When the Ag solute atom at the (111) surface of Ni (nickel) (Fm-3m) (unreconstructed vicinal (557), A-type steps, 12.0 Å terraces, Ag substituting for a surface-layer Ni atom at the step foot, one per 7.3 Å of step length) is calculated with GGA-PBEsol, the μ(Ag) is 0.0 μB. We ran r²SCAN on Ag migration by the interstitial mechanism in MoSi2 (I4/mmm) and found that its μ(Ag) at the transition state is 0.0 μB, its relaxation volume ΔV_rel at the transition state is 31.2 Å³, its shortest Ag-Si interatomic distance at the saddle point is 2.19 Å and its shortest Ag-Mo interatomic distance at the saddle point is 2.49 Å.